{"formula": "cubic SrTiO3 (Pm-3m) with Mo on 3.7% of the Ti sites (6.2×10²⁰ cm⁻³)", "case": "periodic array of neutral dopants, at the undoped r2SCAN lattice, site symmetry 4/mmm, no spin-orbit coupling", "xc": "LAK on r²SCAN geometries", "remark": "not checked against measurements; another form is close in energy, and other methods may prefer it", "average energy of the spin-majority Mo d-derived level within the conduction band, referenced to the valence-band maximum [eV]": 2.56, "bottom of the majority-spin Mo d level in the conduction band, above the valence band edge [eV]": 2.34, "upper edge of the majority-spin Mo d band in the conduction band, above the VBM [eV]": 2.68, "majority-spin CB Mo d level occupation [%]": 0.0, "localization on Mo of the majority-spin Mo d level in the CB [%]": 42}